Within r2SCAN+rVV10, SnMg7Ag2Te10(201) surface in P2 is found to have a surface energy σ of 0.49 J/m2.

GaFe(100) surface in P4/mmm was studied in r2SCAN meta-GGA, where its surface energy σ equals 1.45 J/m2.